Simulation summary

hydroxylated monoclinic HfO2(001), with 7.6 bridging OH per nm², then modified (added HCl: 5.7 per nm²), recoil ejection of H2O from the surface, kick along the outward normal to the group H2O as a whole, which has 1 O-Hf bond to the surface and whose O lies 1.14 Å below the highest atom, 1.06 nm² cell at 0 K by r2SCAN molecular dynamics (remark: not checked against measurements) → estimated residual outward kinetic energy of H2O after escape, for a recoil energy of 2.02 eV 0.10 eV, estimated residual outward kinetic energy of H2O after escape, for a recoil energy of 3.114 eV 1.18 eV